compound; space group; case; method; remark; result
zinc blende AlN with Mg on 12.5% of the cation sites and Sn on 12.5% of the cation sites; -; stress-free, one quasi-random Al36Mg6Sn6N48 cell; r²SCAN+rVV10; -; "effective coordination number of N 3.9; mean bond length of N 1.926 Å"
elementary step AlH(CH3)I* → AlH(CH3)* + I* on the Al-terminated (110) surface of γ-TiAl; -; -; RPBE//rev-vdW-DF2; this method puts whole depositions too far uphill; reaction energy (each species adsorbed separately) 0.00 eV
adsorbed PCl3 on bare Cu(111); -; undissociated, 1.14 molecules/nm²; vdW-DF2; "the same calculation in r2SCAN+rVV10 missed its lab check; at best metastable, as a reacted form is lower in r2SCAN+rVV10"; adsorption energy (negative if bound) -0.50 eV
β-Si3N4; -; interstitial Si, charge-state-specific ground-state geometry; HSE06 hybrid DFT; "the supercell may bias an open shell's anisotropy; not checked against measurements"; "transition level above the valence band top at a hydrostatic volume change of -1.5% (+2/+1) 2.196 eV; transition level above the valence band top at a hydrostatic volume change of +1.5% (+2/+1) 2.192 eV; transition level above the valence band top at -2% biaxial strain in the (001) plane (+2/+1) 2.197 eV; transition level above the valence band top at +2% biaxial strain in the (001) plane (+2/+1) 2.213 eV; transition level above the valence band top at -1% strain under uniaxial stress along [100] in the most favourable orientation (+2/+1) 2.196 eV; transition level above the valence band top at +1% strain under uniaxial stress along [100] in the most favourable orientation (+2/+1) 2.208 eV"
α-quartz SiO2; -; defect pair of a H interstitial and a H interstitial, charge -1, spin 1/2, about C2 symmetry, nucleus: Si with 4 O at 1.58 to 1.63 Å, 2.71 Å from the atom with the most spin, mean of 2 alike; HSE06 hybrid DFT; this charge is never the stable one; "net spin on the atom (in its Voronoi cell) 0.002 electrons; net p spin on the atom (in its PAW sphere) 0.001 electrons; net d spin on the atom (in its PAW sphere) 0.001 electrons"
gas-phase dissociation Ru(CNMe) → Ru + CNMe; -; CNMe: methyl isocyanide; CCSD(T)//ωB97X-D3(BJ); "not checked against measurements; some of this molecule's thresholds have a large triples correction; an atom's spin-orbit lowering may be too small"; bond dissociation energy at 0 K 1.76 eV
gaseous Ti(NMe2)4(AsH3); -; -; PBE0-D3(BJ); -; "dipole moment 0.34 D; HOMO energy -5.77 eV; computed HOMO-LUMO gap 5.32 eV; zero-point energy 917.3 kJ/mol; standard entropy at 298 K 702 J/(mol K); harmonic wavenumber of the strongest infrared band 992 cm-1"
reaction 2 Ru(dmbd)(CO)3(g) + 3 SiH3CH3(g) → Ru2Si3(s) + 15/2 C2H2(g) + 6 CO(g) + 23/2 H2(g); -; dmbd: 2,3-dimethylbutadiene; rev-vdW-DF2; this method missed its lab check, putting depositions too far uphill; "electronic reaction energy 23.55 eV; reaction free energy with each gas at 1 bar (200 °C) 8.14 eV; reaction free energy with each gas at 1 bar (300 °C) 5.45 eV; reaction free energy with each gas at 1 bar (400 °C) 2.74 eV"
lone nickel atom on a free-standing one-layer 1T-TiS2 membrane with one missing S atom in the top face; -; initial adsorption site, atom arriving from below; r²SCAN+rVV10; -; "Bader charge of Ni 0.13 e; shortest Ni-S distance 2.09 Å; shortest Ni-Ti distance 2.56 Å"
Σ29(423)[11-2] symmetric tilt GB in fcc Ir; -; -; r2SCAN meta-GGA; -; radius of the largest interstitial hole, to the nearest nucleus 2.22 Å
ZnInGaO4; R3m; W-on-In substitution, ordered structure, +3 charge state; HSE06 hybrid DFT; its small supercell probably lowers the symmetry; "distance from W to O (the 6th nearest O) 2.01 Å; stretching force constant between W and O (the 6th nearest O) 2.6 eV/Å²"
gaseous Re(OH)⁺; -; sextet, cation of: hydroxorhenium; ωB97X-D3(BJ); -; zero-point energy 0.327 eV
gas-phase dissociation WOCl4(NCMe)⁻ (in loosely held pieces) → WCl4(NCMe) + O⁻; -; NCMe: acetonitrile; ωB97M-V//ωB97X-D3(BJ); not checked against measurements; dissociation energy at 0 K 7.64 eV
normal In-O bond near the amorphous SiO2/amorphous InGaZnO4 interface (model 2); -; 0.4 Å into the amorphous SiO2 from interface 1, total charge 0, reaction: among the atoms of In-O + HCl, a step that breaks In-O, In-O and In-O and forms In-O, In-O, In-Cl and Zn-O; HSE06 hybrid DFT; "one path at one site in one model; an end point may not be fully relaxed; may include a change elsewhere in the stack; the path dips below its end; not checked against measurements"; energy of the final state relative to the neutral site alone and HCl in the gas 1.10 eV
beryllium-doped TiO2 in the rutile phase (1 Be replacing Ti, 1 Be interstitial, 16-f.u. cell); -; lowest-energy configuration found, relaxed to zero stress, space group C2/m; r²SCAN+rVV10; "not checked against measurements; the rutile cell is partly reconstructed; the rutile cell can't hold a distortion that may lower it"; "mean bond length of Ti 1.947 Å; shortest bond of Ti 1.832 Å; effective coordination number of Ti 5.8; largest displacement of Ti from its ideal site 0.27 Å; mean bond length of Be 1.638 Å; shortest bond of Be 1.591 Å"
gas-phase formation of SiHCl2SiCl3 and SiCl4 from SiHCl3 and Si2Cl6 by silylation; -; -; transition-state theory with Eckart tunneling on PBE0-D3(BJ)//ωB97X-D3(BJ); not checked against measurements; "log10 of the rate constant in cm³ molecule⁻¹ s⁻¹ (100 °C, high-pressure limit) -54.6; log10 of the rate constant in cm³ molecule⁻¹ s⁻¹ (200 °C, high-pressure limit) -46.3; log10 of the rate constant in cm³ molecule⁻¹ s⁻¹ (300 °C, high-pressure limit) -40.8; log10 of the rate constant in cm³ molecule⁻¹ s⁻¹ (400 °C, high-pressure limit) -37.0"
[Cu(SO4)(H2O)5] species in an aqueous medium; -; "octahedral, doublet, ligand bound by 1 sulfuryl O; ligand, in any protonation state: sulfate"; ωB97M-V/SMD//B3LYP-D4 with no outer waters; -; "HOMO energy -9.974 eV; LUMO energy (may be a diffuse state) -0.753 eV; continuum solvation energy -327.4 kJ/mol; dipole moment 27.13 D"
W(110) (clean surface); -; "Cl atom (in Cl2MoO; bonded to Mo, and to W of the surface) of the adsorbed product of the step MoO2Cl2 → MoOCl2* + O*, coverage 0.88 × 10¹⁴ cm⁻²"; r²SCAN+rVV10; the product may have lower forms; "bond length Cl-Mo 2.52 Å; bond length Cl-W (to the surface) 2.54 Å; height above the adsorbate-free surface's top heavy atom 2.6 Å"
WO2F* on Si-terminated t-WSi2(112); -; -; rev-vdW-DF2; this method missed its lab check; "adsorption energy (negative if bound) -4.62 eV; formation energy (against W(s), HF(g), H2O(g) and H2(g)) -2.84 eV"
Ti2N; P42/mnm; Li migration by the interstitial mechanism; r2SCAN meta-GGA; -; "magnetic moment of Li (at the transition state) 0.0 μB; relaxation volume (at the transition state) 7.0 Å³; shortest Li-N distance (at the transition state) 2.05 Å; shortest Li-Ti distance (at the transition state) 2.10 Å"
indium-doped wurtzite Ga0.75Sc0.25N (2.08% of cation sites); -; fully relaxed, one Ga35Sc12InN48 SQS, lowest unconstrained polarization switching pathway found for 48 f.u.; DFT (PBEsol); not checked against measurements; switching barrier 88.5 meV per formula unit
co-substituted layered hexagonal AlN (no buckling allowed) with Ca at a cation fraction of 8.33% and O at an anion fraction of 8.33%; -; fully relaxed Al44Ca4N44O4 supercell, one special quasi-random structure; r²SCAN+rVV10; -; "effective coordination number of O 3.0; mean bond length of O 1.899 Å"
Si(111), with one H on each top Si atom; -; "etch step (*Si)2SiCl2 + HCl(g) → (*Si)SiCl3 + *SiH (HCl breaking the Si-Si back bond; once the site has reacted with 1 HCl), 1.15 nm² cell"; r²SCAN+rVV10; this method missed its lab check on barriers; "activation barrier (from the adsorbed state) 1.70 eV; transition-state energy (relative to the separated reactants) 1.50 eV; reverse barrier 1.96 eV"
gas-phase dissociative ionization e⁻ + B(SMe)3 → B(SMe)2 + SMe⁺ + 2 e⁻; -; -; PBE0-D3(BJ)//ωB97X-D3(BJ); not checked against measurements; thermochemical threshold energy at 0 K 13.24 eV
gas-phase reaction Hf(CH3)2Cp2 + SiF(OH)(OSiH3)2 → Hf(OSiF(OSiH3)2)(CH3)Cp2 + CH4; -; "second reactant: a molecular model of a silanol beside a fluoride; surface modeled: silica"; ωB97X-D3(BJ); -; "Hf-C distance (reacting bond in the first reactant) 2.25 Å; Hf-C Mayer bond order (reacting bond in the first reactant) 1.07; Hirshfeld charge on the Hf in the first reactant 0.53 e; H-O distance (reacting bond in the second reactant) 0.96 Å; H-O Mayer bond order (reacting bond in the second reactant) 0.93"
TiN(111), with a full layer of O in the places of the next N, and H on one O in three; -; "reaction RuCp2 → C10H9Ru* + H* (by C-H scission; RuCp2 = bis(cyclopentadienyl)ruthenium), 0.93 nm² cell, gas at 10 Pa"; transition-state theory on rev-vdW-DF2//r²SCAN+rVV10; "this method missed its lab check on sticking probabilities; a structure isn't fully relaxed; with estimated vibrations"; log10 of the rate constant of the reaction from the adsorbed state in s⁻¹ (250 °C) -18.8
a-In–Ga–Zn–O with cation ratio In:Ga:Zn = 2:1:1; -; "O atom (bonded to 3 In; to 4 In without the defect; 1.56 Å from the defect) at interstitial H (charge +1; as a hydroxyl; nearest metals Ga at 2.5 Å, In at 2.6 Å, In at 2.6 Å, Zn at 2.8 Å and In at 2.9 Å)"; LAK on r²SCAN geometries; "such values missed their lab check; a learned potential made the glass"; quadrupole coupling C_Q of ¹⁷O 2.63 MHz
O vacancy near the monoclinic-HfO2(001)/amorphous-SiO2 interface; -; 0.2 Å into the monoclinic HfO2 from interface 1, at a site bonded to 2 Hf + 1 Si; HISS; "one site in one model; a metastable level in HSE06; the same calculation in HSE06 missed its lab check"; transition level above valence band of monoclinic HfO2 (+1/0) 3.30 eV
nitrided SiO2 on Si(110); -; "O atom (bonded to 2 Si at 1.63 to 1.64 Å with an angle of 144°; 3.4 Å from the defect's centre; 0.5 Å into the amorphous SiO2 from the interface) at a Si dangling bond (backed by three Si, a centre of the Pb family) (charge +1; 1.3 Å into the Si from the interface) in a stack"; HSE06 ΔSCF; "atoms' shifts narrowly missed their lab check; one small model of the interface"; core-level O 1s binding-energy shift (relative to the mean line inside the amorphous SiO2 without the defect) -0.18 eV
the gas-phase reaction BMe2(NHiPr) → BHMe2 + HN=CMe2; -; -; transition-state theory on CCSD(T)//PBE0-D3(BJ); not checked against measurements; "log10 of the high-pressure rate constant in s⁻¹ (200 °C) -11.6; log10 of the high-pressure rate constant in s⁻¹ (300 °C) -7.3; log10 of the high-pressure rate constant in s⁻¹ (400 °C) -4.2"
fcc Ag asymmetric tilt GB (Σ = 5, boundary planes (430) and (100), tilt axis [001]); -; -; r2SCAN meta-GGA; -; radius of the largest interstitial hole, to the nearest nucleus 2.28 Å
V_O with added H near the a-Al2O3/a-InGaZnO4 interface; -; depth in a-Al2O3 = 2.0 Å, relative to interface 2; r2SCAN meta-GGA; "one site in one model; a lower structure may be missing; the passivant doesn't stay bonded at the defect; a nearby site is lower; a lower state of another sort isn't counted; includes a wider rearrangement of the stack; not checked against measurements"; passivation reaction energy (negative if exothermic) exchanging atoms with H2 molecules (Fermi level at mid-gap of amorphous InGaZnO4) -1.34 eV